Simulation summary

Crystal  Symmetry  System  Theory  Remark  Result
SnSiO4  P21  -  DFT-PBE  -  volume 16.6 Å³ per atom
Sn2GeTe3  P-3m1  -1% biaxial strain in the (11-20) plane  DFT-PBEsol  doubtful  energy relative to the unstrained cell 1.691 meV/atom